DFT results

TbNi12B6 (R-3m) / r2SCAN (remark: 4f moments left out) / net magnetization 0.00 μB per atom
CsCdPO$_{4}$ (P6$_{3}$) / r2SCAN+rVV10 / ΔH$_{f}$ -2.22 eV atom⁻¹
Ba in a 700 nm thick Ga$_{21}$In$_{15}$N$_{36}$ layer doped to 1 × 10¹⁷ cm⁻³ / VASP (PBE+U) / defect level above the VBM 0.9892 eV / log10 of the trap-assisted (SRH) recombination lifetime -9.04 s / voltage under open-circuit conditions 1.32 V
BeInF3 (Pbca) / r2SCAN+rVV10 / ΔH$_{f}$ -2.83 eV atom⁻¹
SrZnF4 (I41/a) / DD-r2SCANH with spin-orbit coupling / energy by which the lowest direct gap exceeds the band gap with the DD-r2SCANH functional 0.00 eV
BaRhPb (Pnma) / PBE / ΔH$_{f}$ -0.35 eV atom⁻¹
Pr$_{2}$Ni$_{2}$In (P4/mbm) / r2SCAN (remark: 4f moments left out) / net magnetization 0.00 μB per atom
Tm$_{3}$Cu$_{4}$Ga$_{4}$ (Immm), (121)-oriented surface / r2SCAN (remark: on (121), nearest to Ga and Tm) / energy barrier for NH$_{3}$ dissociation from the molecularly adsorbed state (r²SCAN) 1.06 eV / energy of the NH$_{3}$ dissociation transition state with the r2SCAN functional -0.14 eV